Computed values

monoclinic AlPO4 in P21, No. 4 by LDA -> total energy with respect to the P6422 structure -6.63 meV/atom